crystal & symmetry & system & theory & remark & result \\
\hline
Ni$_{30}$Al$_{45}$C$_{25}$ as a non-crystalline solid & - & melt-quenched & LDA on PBEsol geometries & some light atoms bonded to each other; not fully relaxed; a learned potential made the glass & electronic density of states at the Fermi energy 0.28 states/(eV atom) \\
polar orthorhombic HfO$_{2}$ & Pca2$_{1}$ & Ti$_\text{Hf}$–F$_\text{O}$ center, charge -1, spin 1, on the O site with 3 Hf at a mean 2.10 Å, about C1 symmetry, nucleus: Ti with 6 O at 2.16 to 2.39 Å and 1 F at 2.20 Å, part of the defect and with the most spin & HSE & transition-metal guests' couplings missed their lab check; the electron may be partly the host's own; the orbital term is left out, and may be large & dipolar hyperfine constant T for ⁴⁷Ti (A∥ = a$_{iso}$ + 2T) -2.38 MHz \\